Computed values

When a surface O atom (bonded to H and Si, and to Al of the adsorbate; donating an H bond to O; 0.1 Å below the adsorbate-free surface's top heavy atom) beside the adsorbed product of the step O-AlMe2* + H → O-AlMe* + CH4 (earlier: AlMe3 monomer binds at O-H and loses Me as CH4) on α-cristobalite SiO₂(101) surface with 4.9 single silanol groups per nm² (0.61 nm⁻² coverage) is calculated with r²SCAN on r²SCAN+rVV10 geometries (remark: the product may have lower forms), the ground-state QTAIM charge of O is -1.55 e and the q_Bader(O) with the core hole (hole charge included) is -1.14 e.